Simulation summary

[harmonic transition-state theory on RPBE//rev-vdW-DF2] MoCl5* → MoCl4* + Cl* on Mo(110) already carrying 7.1 × 10¹⁴ CH3/cm², surface cell area 1.12 nm² (remark: the layer rearranges into a higher form than its reference, and a lower one may exist; may be too fast, as any rise to the separated fragments isn't counted; the reactant is unbound in this method, so this means little): log10 of the forward rate constant in s⁻¹ at 200 °C = 9.5, log10 of the forward rate constant in s⁻¹ at 300 °C = 10.0, log10 of the forward rate constant in s⁻¹ at 400 °C = 10.4
[harmonic transition-state theory on optB88-vdW//rev-vdW-DF2] the reaction CCHCHCHC(C)CHC* → CCHC(C)CHCHCC* + H* on Ru(0001) precovered with 2.0 CN per nm², 1.02 nm² cell (remark: the same calculation in rev-vdW-DF2 missed its lab check on clean surfaces' barriers): log10 of the forward rate constant in s⁻¹ at 200 °C = -1.6, log10 of the forward rate constant in s⁻¹ at 300 °C = 1.1, log10 of the forward rate constant in s⁻¹ at 400 °C = 3.0, log10(k_rev/s⁻¹) at 300 °C, per site at unit coverages = 4.1
[harmonic transition-state theory on rev-vdW-DF2] the reaction Rh(hfac)* → Rh* + hfac* on Rh(211), hfac: hexafluoroacetylacetonate (remark: this method missed its lab check on barriers; the barrier may be too low, as DFT didn't follow the whole path; the saddle is mainly another motion than the bond's breaking): log10 of the forward rate constant in s⁻¹ at 200 °C = 5.5, log10 of the forward rate constant in s⁻¹ at 300 °C = 6.9, log10 of the forward rate constant in s⁻¹ at 400 °C = 7.8, log10(k_rev/s⁻¹) at 300 °C, per site at unit coverages = 7.1